First-principles data

r²SCAN with HSE06 band edges + a hydrogenic model with r²SCAN's band mass run on GaAs, substitutional sulfur on the arsenic site (SAs), under the most favourable growth conditions for the dopant, Δμ_S = -1.55 eV and Δμ_As = -0.9 eV relative to the elemental phases (remark: not checked against measurements) finished: formation energy E_f of the defect with charge 0 for a Fermi level at the top of the valence band = 1.18 eV
HSE06 + Boltzmann transport with a constant mean free path run on HfNi4P2 [P42/mnm], r2SCAN structure (remark: the same calculation in r2SCAN missed its lab check) finished: Hall carrier concentration nH at 295 K (from the magnitude of the mean RH) = 5.04 ×10²² cm⁻³, ratio of Hall mobility to mean free path (in nm) at 295 K = 1.06 cm²/Vs
rev-vdW-DF2//r²SCAN+rVV10 run on bare (100) face of TiN, reaction MoO2Cl2 → MoO2Cl2* (between the inhibitors) at a full inhibitor layer of benzotriazole (bound by benzotriazole → C6H4N3* + ½ H2; 5.0 per nm²), less one molecule per cell,, slab cell with a surface area of 1.78 nm² (remark: not checked against measurements; the top may be a constrained point on the way into the layer) finished: ETS − E(separated reactants) = 0.85 eV
ωB97M-V/SMD//B3LYP-D4 run on first intermediate in the aqueous oxidation of the Ge-Si bond of Ge(SiH3)F2-SiH3 (a cluster model of SiGe) by HO2⁻, 3 further explicit waters, etchant at 1 mol/L, multistep oxidation; at this point: adduct finished: bond order (Wiberg) of the Ge–Si linkage to the departing fragment = 0.94, IAO charge on the central Ge atom = 0.90 e, IAO-derived partial atomic charge on the Si being displaced = 0.44 e, Wiberg bond index of the newly formed Ge–O bond = 0.66
rev-vdW-DF2 run on splitting of surface-bound C2H2 into 2 surface-bound CH fragments on rhodium(111) with a pre-existing oxygen coverage of 11.9 atoms per nm², lateral cell area: 1.01 nm² (remark: not checked against measurements; the layer rearranges into a higher form than its reference, and a lower one may exist) finished: reaction energy E_rxn, non-interacting separate adsorbates = 0.09 eV
LC-ωPBE-D3(BJ)/SMD//B3LYP-D4 run on the aqueous cleavage of the Si-O bond of SiH(OSiH3)2-OSiH3 (a cluster model of hydrogen silsesquioxane) by acid hydrolysis with H3O⁺, 3 further explicit waters, etchant at 1 mol/L, associative path (remark: this method missed its lab check; the change with temperature is unreliable; probably too high, as the hydronium must stay beside the bond) finished: log₁₀(k_TST/s⁻¹) per bond (80 °C, [etchant] = 1 M) = -2.1, log₁₀(k_TST/s⁻¹) per bond (160 °C, [etchant] = 1 M) = -1.3
PBEsol ΔSCF on r²SCAN+rVV10 geometries run on hydroxylated monoclinic HfO2(-111), with 2.3 terminal OH and 2.3 bridging OH per nm², N atom (in C6H15HfN2; bonded to 2 C and Hf, and to Hf of the surface; N-C 1.47 to 1.49 Å, N-Hf 2.16 Å, N-surface Hf 2.49 Å) of the adsorbed product of the step O-Hf(NEtMe)3* → O-Hf(NEtMe)(NMeCHMe)* + HNEtMe (earlier: Hf(NEtMe)4 binds at O-H and loses NEtMe as HNEtMe), coverage 0.76 per nm² (remark: its lab check passed, but had no case like this; the product may have lower forms) finished: N 1s XPS binding energy referred to the vacuum level of the surface before adsorption and calibrated to a single measured peak = 403.40 eV
r²SCAN run on amorphous In-Ga-Zn oxide (In:Ga:Zn = 3:1:1), O atom (bonded to 3 In and 1 Ga at 1.91 to 2.62 Å), defect-free, quenched sample 1 (remark: such values missed their lab check; a learned potential made the glass) finished: ¹⁷O quadrupole coupling C_Q (eQV_zz/h) = 3.85 MHz, asymmetry parameter η of the electric field gradient tensor = 0.87
LDA run on rutile TiO2 with 1 Al for Ti and 1 Ta for Ti in 8 formula units, lowest arrangement found, (110) film at +2% biaxial strain, space group P1, the ideal rutile cell's axes a ≤ b, single domain at 0 K and fixed strain (remark: the same calculation in r2SCAN+rVV10 missed its lab check; for one orientation of the dopants; seems to include a switch that may be irreversible; the cell is polar, so this may be a frozen ferroelectric's response; undoped rutile TiO2 comes out much too soft) finished: effective dielectric constant perpendicular to the film plane over a ±1 MV/cm field range = 153, out-of-plane polarization change ΔP⊥ under a field of 1 MV/cm applied in the stiffer sense = 10.12 μC/cm2, capacitive energy density at 1 MV/cm (E ⊥ film plane, stiffer bias direction) = 4.47 J/cm³
scalar-relativistic r²SCAN run on pair of neutral K and Bi atoms in vacuum, lowest-energy electronic state found finished: HOMO level at 1.3 Å separation = -4.04 eV, HOMO level at 1.4 Å separation = -3.95 eV, HOMO level at 1.5 Å separation = -3.87 eV, HOMO level at 1.6 Å separation = -3.82 eV, HOMO level at 1.8 Å separation = -3.75 eV, HOMO level at 2 Å separation = -3.68 eV
a collision-limit estimate on ωB97M-V//PBE0-D3(BJ) run on gas-phase reaction NiF2 → NiF + F (remark: not checked against measurements; the program warned about an electronic state) finished: log10 k∞ (s⁻¹), upper bound, 200 °C = -36.8, log10 k∞ (s⁻¹), upper bound, 300 °C = -27.4, log10 k∞ (s⁻¹), upper bound, 400 °C = -20.9
ωB97X-D3(BJ) run on gaseous MoClBr3, name: tribromochloromolybdenum finished: zero-point energy correction = 0.110 eV, lowest harmonic vibrational frequency = 63 cm^-1, max. harmonic vib. freq. = 445 cm^-1
r²SCAN+rVV10 run on AlCl3/Au(111), clean surface, molecular adsorbate, areal density 0.86 nm⁻² (remark: the real surface's reconstruction is left out) finished: min. d(Al–Au), adsorbate Al to surface Au = 2.50 angstrom, largest change in aluminum-chlorine bond length on adsorption = 0.073 angstrom
optB88-vdW//rev-vdW-DF2 run on CH3CH2CHC* dissociation into CH3CHCHC* + H* on ScSi(010) (Sc/Si termination, c < a < b setting) (remark: the same calculation in rev-vdW-DF2 missed its lab check; the program warned about an electronic state) finished: activation barrier relative to the adsorbed reactant = 0.82 eV
PBEsol run on AuAl2 [Fm-3m], interstitial Cl (remark: not checked against measurements; a host atom left its site as it relaxed) finished: formation energy above that of the most favorable Cl site, at the Au-rich extreme where the formation energy of a native defect falls to zero = 1.18 eV, formation energy above that of the most favorable Cl site, at the Al-rich extreme where the formation energy of a native defect falls to zero = 1.55 eV, E_f − E_f,min for Cl sites at mid-range chemical potentials = 0.75 eV
r²SCAN run on H at the coincidence interface of Al(111) with Al2-terminated α-Al2O3(0001), substitutional at the Al site under greatest compression, 0.83 nm² per solute, 3:1 supercell matching, rotation 30°, in-plane strain in Al2O3 of 2.8% and 2.8% (remark: not checked against measurements; an idealized interface, with no sites tried inside the Al2O3; the interface's composition is only metastable; the solute relaxes over 1 Å off that site) finished: solute binding energy relative to an interstitial site in bulk Al, negative if bound = 0.38 eV
ωB97X-D3(BJ) run on gas-phase transition structure for abstraction by H from TaF5, forming TaF4 and HF, S = 1/2 pathway finished: magnitude of the imaginary vibrational frequency = 818 cm^-1, tantalum–hydrogen interatomic distance for the additional bond joining the reactants = 1.95 angstrom, Mayer bond order for the additional inter-reactant Ta-H bond = 0.53, Σq_Hirshfeld (atoms of reactant 1) = -0.09 e, sum of atomic spin populations over the first reactant = 0.73
ωB97M-V with measured sublimation enthalpies run on reaction Ru(EtCp)(dmpd)(g) + 28 H2O(g) → Ru(s) + 14 CO2(g) + 38 H2(g), dmpd: 2,4-dimethylpentadienyl (remark: this method missed its lab check) finished: reaction enthalpy ΔH at T = 298 K = 12.31 eV
r²SCAN-D4//ωB97X-D3(BJ) run on gas-phase ligand exchange Rh(acac)(cod) + Zn(C2H5)2 → Rh(C2H5)(cod) + Zn(C2H5)(acac), acac: acetylacetonate, cod: 1,5-cyclooctadiene (remark: not checked against measurements; the saddle lies below the separated products; part of the path wasn't followed, so the barrier may be higher) finished: enthalpy of the singlet transition state relative to the separated reactants at 298 K = 6.2 kJ/mol
scalar-relativistic r²SCAN run on pair of neutral Te and Lu atoms in vacuum, lowest-energy electronic state found finished: energy of the next electron configuration found above the lowest at 0.4 Å separation = 0.56 eV, energy of the next electron configuration found above the lowest at 0.6 Å separation = 0.61 eV, energy of the next electron configuration found above the lowest at 0.7 Å separation = 0.28 eV, energy of the next electron configuration found above the lowest at 0.8 Å separation = 0.91 eV, energy of the next electron configuration found above the lowest at 1 Å separation = 0.03 eV, energy of the next electron configuration found above the lowest at 1.2 Å separation = 0.88 eV
r²SCAN run on amorphous In-Ga-Zn oxide (In:Ga:Zn = 1:1:4), Ga atom (neighbours O at 1.85, 1.86 and 1.88 Å; H at 1.60 Å; nearest metal In at 2.97 Å; 1.6 Å from the defect) at an O vacancy holding one H (charge -1; as H on metal; the missing O was bonded to 1 In, 1 Ga and 1 Zn; nearest metals Ga at 2.0 Å, In at 2.1 Å, Zn at 2.4 Å, In at 3.2 Å and Zn at 3.5 Å) (remark: such values missed their lab check; a learned potential made the glass; it may ionize in a larger cell; metals trap two of the electrons, and in HSE06 such forms are almost never as stable as charge +1) finished: ⁷¹Ga QCC (C_Q) = 12.8 MHz, asymmetry parameter η of the electric field gradient tensor = 0.40
B2GP-PLYP-D3(BJ)//ωB97X-D3(BJ) run on the gas-phase dissociative ionization e⁻ + Cu(acac)(OH2) → Cu(OH2) + acac⁺ (rearranged) + 2 e⁻, acac: acetylacetonato (remark: not checked against measurements) finished: thermodynamic energy threshold E_thr at 0 K = 12.37 eV
harmonic transition-state theory on r²SCAN+rVV10//rev-vdW-DF2 run on reaction MoO(acac)2(OH)* + H* → MoO(acac)2* + H2O* on Mo(321), acac: acetylacetonate (remark: the same calculation in rev-vdW-DF2 missed its lab check on barriers; a lower path, on which other bonds change too, may exist; only an estimate, as no saddle converged) finished: log10 k_fwd (s⁻¹ per site, unit coverages) at 200 °C = -18.9, log10 k_fwd (s⁻¹ per site, unit coverages) at 300 °C = -13.1, log10 k_fwd (s⁻¹ per site, unit coverages) at 400 °C = -9.0, log10 kb (s⁻¹ per site, unit coverages) at 300 °C = -4.8
LAK on r²SCAN geometries run on Ga2O3 (amorphous), O atom (bonded to 4 Ga; 3.64 Å from the defect) at interstitial H (charge -1; as a hydroxyl; nearest metals Ga at 2.4 Å, Ga at 2.4 Å, Ga at 2.8 Å, Ga at 3.2 Å and Ga at 3.4 Å) (remark: such values missed their lab check; a learned potential made the glass; metals trap two of the electrons, and in HSE06 such forms are almost never as stable as charge +1; includes a lasting rearrangement of the glass) finished: ¹⁷O quadrupole coupling C_Q (eQV_zz/h) = 3.03 MHz